Simulation summary

Within SOGGA, Al_Ge (site 3 of 3) in Sr₂PtCu₃Ge₄ (No. 21) (site fraction 1/12) (remark: doubtful: it includes the strain energy of another functional's geometry) is found to have a substitution energy of 0.34 eV. Within r²SCAN+rVV10, Sn_Bi in BiInMn₂O₆ (No. 146) (site fraction 1/4) is found to have a substitution energy of -0.59 eV. Hg_Bi in Bi₂Si₃O₉ (No. 176) (site fraction 1/4) was studied in DFT (PBEsol), where its substitution energy equals 4.58 eV. Within HSE06 hybrid DFT, C substituting for O (site 3 of 4) in SrLaTi2O6 (Pmn21) (1 in 24) (remark: doubtful: it includes the strain energy of another functional's geometry) is found to have a substitution energy of 5.07 eV. Within HSE06 hybrid DFT, Y_Sr in SrSnO₃ (No. 74) (site fraction 1/6) (remark: doubtful: it includes the strain energy of another functional's geometry) is found to have a substitution energy of -0.21 eV. Within r²SCAN+SOC, Au_Pd in B2 PdCu (No. 221) (site fraction 1/16) is found to have a substitution energy of -0.20 eV. Within DFT (PBEsol), Ir_Pt (6-fold site) in LaPt₄Ni (No. 162) (site fraction 1/24) is found to have a substitution energy of 0.91 eV. Ge_Ti in Ti₃Al (No. 194) (site fraction 1/18) was studied in HSE06 hybrid DFT (remark: doubtful: it includes the strain energy of another functional's geometry), where its substitution energy equals -0.48 eV. Within PET-MAD-S 1.6 (machine-learned potential), Sn_Sb in CoZnSb (No. 216) (site fraction 1/8) is found to have a substitution energy of 0.35 eV. Cd substituting for Ga (site 4 of 4) in InGa4Al3As8 (Pm) (1 in 16) was studied in BEEF-vdW (remark: doubtful: it includes the strain energy of another functional's geometry), where its substitution energy equals 1.09 eV. Within DFT (PBEsol), Al substituting for Si (site 10 of 10) in SnSi10C (Pm) (1 in 40) is found to have a substitution energy of 0.89 eV. Zn_In in chalcopyrite AgInTe₂ (site fraction 1/8) was studied in PET-OMat-S (machine-learned potential), where its substitution energy equals 0.20 eV. Within PET-OMat-S (machine-learned potential), Se substituting for Te (next to 4 Cd) in BeCd4Te5 (I-4) (1 in 20) is found to have a substitution energy of -0.34 eV. Within BEEF-vdW, Ni_Si in ScPd₅Si (No. 123) (site fraction 1/4) (remark: doubtful: it includes the strain energy of another functional's geometry) is found to have a substitution energy of 3.22 eV. Mo_Ta in TaFe₄Zn (No. 216) (site fraction 1/4) was studied in r2SCAN meta-GGA (remark: doubtful), where its substitution energy equals 0.86 eV. Te substituting for Se (site 3 of 4) in AuPSe4 (P-1) (1 in 24) was studied in rVV10, where its substitution energy equals 0.28 eV.